[r²SCAN] Ir interstitial in a-Ti47N33O20, geometry-optimized from the largest cavities, site average (remark: not checked against measurements; a learned potential made the glass): solution energy relative to bulk Ir = 1.19 eV
[r2SCAN+rVV10] threefold-coordinated Si atom bonded to two Si and one O, close to the interface of HfO2/SiO2 on Si(001), 0.5 Å into the Si from interface 4, the lower (001) face of Si against SiO2, total charge 0, reaction: Si-H + H2S → Si-SH + H2 (remark: one path at one site in one model; not checked against measurements): initial state (IS) energy with the noninteracting neutral passivated defect and H2S gas molecule as the reference = -0.87 eV, ΔE_TS relative to a lone neutral passivated DB and H2S gas = 0.67 eV
[harmonic transition-state theory on optB88-vdW//rev-vdW-DF2] reaction Mo(N(CH3)2)4* → Mo(N(CH3)2)3* + N(CH3)2* on Mo(110) (remark: the same calculation in rev-vdW-DF2 missed its lab check on barriers): log10 of the forward rate coefficient in s⁻¹ at 200 °C = 12.5, log10 of the forward rate coefficient in s⁻¹ at 300 °C = 12.6, log10 of the forward rate coefficient in s⁻¹ at 400 °C = 12.6, lg(k_rev/s⁻¹) at 300 °C, site-normalised, unit coverages = -2.5, log10 of the probability of reaction per surface impingement from the gas at 300 °C = 0.0
[RPBE on r2SCAN+rVV10 geometries] a shorted capacitor of polar (Pca21) Hf0.5Zr0.5O2 (001) between Mo(110) electrodes, 8 cation planes thick, ordered alloy, bcc Mo strained to fit the film, abrupt single-domain model, polarization counted from cubic fluorite, with 1/2 O removed and 1/2 F added for each outermost cation at its top interface (remark: not checked against measurements): Δ[(φ_n,top + φ_n,bottom)/2] between polarization states (up − down) = 0.09 eV, E_up − E_down per unit area = -0.11 J m⁻²
[PBEsol on r2SCAN geometries] a-HfO2/a-SiO2 between TiN(001) electrodes with 1.7 extra O atoms per nm², interstitial O (2.0 Å into the amorphous SiO2 from the electrode's outer plane; nearest its centre are O at 0.0 Å, Ti at 1.7 Å and Si at 1.8 Å) in a stack (remark: atoms' shifts narrowly missed their lab check; one small model of the interface): initial-state contribution to the defect-induced Si 2p binding-energy shift of an atom 3.7 Å from the defect's center = -0.31 eV
[PBEsol on r2SCAN geometries] Ta2C (space group P-3m1), W migration by the vacancy mechanism, on Ta's site, paired with a vacancy of Ta (remark: not checked against measurements; activation energies built on it missed their lab check): in-plane migration barrier, (001) plane = 3.94 eV, upper bound on the 3D migration barrier = 4.08 eV, maximum saddle-point energy of the dopant-moving jumps, with the lowest dopant–vacancy pair as zero = 3.94 eV
[PBEsol] fcc Cu(111) / C54 TiSi2(001) junction, named from the bottom of the stack upward, surface meshes matched 13:4, strained up to 2.4% to fit, 15° angle between close-packed rows of adjacent crystals, a and c taken as the shortest and longest axes (remark: the same calculation in r2SCAN missed its lab check; an idealized interface): W_a for TiSi2 over Cu = 2.77 J m⁻²
[r2SCAN + T-matrix and Boltzmann transport] wurtzite AlN (space group P63mc), P on Al's site, charge +2, no free-carrier scattering, 1e20 defects/cm³, 300 K, relaxation-time approximation (remark: this method missed its lab check on dopants that give free carriers; the defect's scattering is probably a little low): frequency up to which the spectral thermal conductivity integrates to 50% of κ_lat = 4.2 THz, Λ_ph at 50% cumulative κ_ph = 450 nm
[HSE06-D3(BJ)//r2SCAN+rVV10] amorphous Al2O3 with 7.2 OH per 100 Å² of surface, reaction [C4H4N]* + MoCl5 → Cl* + [C4H4N]MoCl4 at a full inhibitor layer of pyrrole (bound by pyrrole + OH* → C4H4N* + H2O; 2.7 per nm²), simulation cell cross-section 1.11 nm² (remark: not checked against measurements; its electronic state is in doubt; one patch of a glass that a learned potential made; the slab has a lower form): final-state energy with products adsorbed, relative to reactants at infinite separation = 0.17 eV
[HSE06] diamond cubic Si (space group Fd-3m), In on Si's site next to Sn on Si's site, charge 0, spin 1/2, about C3v symmetry, nucleus: Si with 3 Si at 2.33 to 2.35 Å and 1 In at 2.51 Å, 4.14 Å from the atom with the most spin, mean of 3 alike: N↑ − N↓ in the atom's Voronoi cell = 0.029 electrons, atomic p spin population ρ_p (PAW sphere) = 0.010 electrons, integrated d spin density inside the atomic PAW sphere = 0.002 electrons
[r2SCAN with semicore states] low-density non-crystalline InGaZnO4 (mass density 4.75 g/cm³), O atom (bonded to 2 Ga and 1 Zn at 1.80 to 1.99 Å), defect-free, melt-quenched sample 4 (remark: such values missed their lab check; a learned potential made the glass): NQCC C_Q for ¹⁷O = 5.83 MHz
[HSE06 + Boltzmann transport with a constant relaxation time] Sn4Pt (space group Ccce, no. 68), r²SCAN geometry, c < a < b setting (remark: the same calculation in r2SCAN missed its lab check on Hall coefficients for a constant mean free path; a component's sign depends on the scattering that is assumed): ordinary Hall coefficient R_0 at 295 K in a weak field parallel to a (negative for electron-like carriers) = 4.09 ×10⁻¹⁰ m³/C, ordinary Hall coefficient R_0 at 295 K in a weak field parallel to b (negative for electron-like carriers) = 11.5 ×10⁻¹⁰ m³/C, low-field ordinary Hall coeff. (295 K, B ∥ c, n-type negative) = 10.5 ×10⁻¹⁰ m³/C, orientationally averaged weak-field ordinary Hall coefficient at 295 K = 8.72 ×10⁻¹⁰ m³/C
[PBEsol] Nb in place of Si in the a-SiO2 stack between Mo(110) electrodes, with an added 1.8 O/nm², z = 2.6 Å from the electrode's outer plane, interface 1, 4 O coordination, 8.9×10¹³ cm⁻² (remark: one site in one model; includes a wider rearrangement of the stack; not checked against measurements): formation energy at the electrode's Fermi level (against bcc Nb and Si) = 0.25 eV
[PBEsol on r2SCAN geometries] C (space group Fd-3m, no. 227), sulfur on a carbon site at a coherent twin boundary (CTB) on (111), charge state 0 (remark: not checked against measurements): E_seg at the site nearest the fault plane, negative for binding = -0.281 eV
[HSE06] V_O near the Al2O3/Al0.25Ga0.75N(0001) interface, amorphous Al2O3 on Al0.25Ga0.75N(000-1) (N face), interface no. 2, 2.9 Å from the interface into the Al2O3, site with 3 Al nearest neighbours (remark: one site in one model; a metastable level; this method missed its lab check): (+1/0) charge transition level above the VBM of Al0.25Ga0.75N = 1.57 eV, thermodynamic transition level (+1/0), energy below the conduction band edge of Al0.25Ga0.75N = 2.14 eV, E_t − E_v (+1/0), a-Al2O3 = 2.37 eV, trap depth below the conduction band of amorphous Al2O3, +1/0 transition = 3.07 eV
[r2SCAN+rVV10] bare noncrystalline HfO2, butanethiol adsorbed, simulation cell cross-section 1.19 nm² (remark: one patch of a glass that a learned potential made): minimum interatomic distance between S of the adsorbed molecule and Hf of the substrate surface = 2.67 angstrom, minimum interatomic distance between H of the adsorbed molecule and O of the substrate surface = 1.80 angstrom, max. Δd/d_0 of the molecule's S-H bonds on adsorption = 4 %, net Bader charge of the adsorbed molecule = 0.07 e
[r2SCAN-D4/SMD//B3LYP-D4] the aqueous cleavage of the Si-N bond of Si(NH2)3-N(SiH3)2 (a cluster model of silicon nitride) by water (helped by ethylenediamine), 3 further explicit waters, etchant at 1 mol/L, associative path (remark: this method missed its lab check; probably overstates the barrier, as another protonated group would leave first; ωB97M-V's Si-N barriers are far below those from measured etch rates): ΔG‡(25 °C, largest rise from reactants or any earlier minimum, incl. off-path) = 76.6 kJ mol⁻¹, log₁₀(k_TST/s⁻¹) per bond (25 °C, [etchant] = 1 M) = -0.6
[HSE06] alpha-quartz SiO2 (space group P3221), Au on Si's site, charge -2, spin 1/2, about C1 symmetry, nucleus: O with 2 Si at 1.61 to 1.62 Å, 3.49 Å from the atom with the most spin: smallest-magnitude principal value of the ¹⁷O hyperfine tensor = -2.79 MHz, ¹⁷O HFC principal value A_ii (second largest in magnitude) = -2.83 MHz, largest-magnitude principal value of the ¹⁷O hyperfine tensor = -5.46 MHz, core-polarisation term of the isotropic ¹⁷O HFCC = 0.50 MHz
[harmonic transition-state theory on r2SCAN+rVV10//rev-vdW-DF2] reaction Ni(CH2CHCH2)(Cp)* → Ni(cyclo[CCHCHCHCH])(CH2CHCH2)* + H* on Al/Ni-terminated NiAl(110) precovered with 3.2 I per nm², cell cross-section 0.94 nm^2 (remark: the same calculation in rev-vdW-DF2 missed its lab check on clean surfaces' barriers; the layer rearranges into a higher form than its reference, and a lower one may exist): lg(k_rev/s⁻¹) at 300 °C, site-normalised, unit coverages = 0.6
[r2SCAN + a Boltzmann size-effect model] Ni2ZrSi2 (space group I4/mmm, no. 139), single-crystalline, (101) top surface, in-plane current with I ⟂ [010], specularity parameter p = 0 at all surfaces (remark: not checked against measurements; its bulk resistivity comes from a calculation that missed its lab check): line resistivity at 295 K (5 nm CD, aspect ratio 1) = 22.6 uOhm cm, line resistivity at 295 K (10 nm CD, aspect ratio 1) = 16.0 uOhm cm, line resistivity at 295 K (20 nm CD, aspect ratio 1) = 12.7 uOhm cm
[CCSD(T)//ωB97X-D3(BJ)] gaseous CrS3, name: chromium trisulfide (remark: not checked against measurements; not a one-electron transition, so may not be a spectrum's first strong band): vertical EA = 3.57 eV, first VDE of the corresponding monoanion = 3.72 eV
[HISS + transition-state theory with a kT/h prefactor] vacant O site near the junction of GeO2 with the (001) surface of Ge, 0.6 Å into the amorphous GeO2 from interface 1, total charge +1, reaction: among the atoms of Ge-H-Ge, a step that breaks Ge-H and forms Ge-Ge and O-H (remark: one path at one site in one model; a more direct path may be much lower; an end point may not be fully relaxed; may include a change elsewhere in the stack; more than one step, with one saddle converged; the path dips below its end; the products have a lower arrangement; not checked against measurements): log10 k_r (s⁻¹, ZPE-corrected, T = 125 °C) = 0.2, log10 k_r (s⁻¹, ZPE-corrected, T = 400 °C) = 5.6
[r2SCAN-D4//ωB97X-D3(BJ)] the gas-phase dissociative ionization e⁻ + CuH2 → CuH + H⁺ + 2 e⁻ (remark: not checked against measurements): 0 K thermochemical threshold energy = 15.21 eV
[r²SCAN] H at the Ir(111)/β-Si3N4(0001) coincidence interface, most favourable interstitial site, a single solute atom per 1.60 nm², 25:3 in-plane cell ratio, misoriented by 30°, Si3N4 strained 3.2%/3.2% (remark: not checked against measurements; an idealized interface, with no sites tried inside the Si3N4): E_seg vs. interstitial solute in bulk Ir (E_seg < 0: segregation favored) = -1.48 eV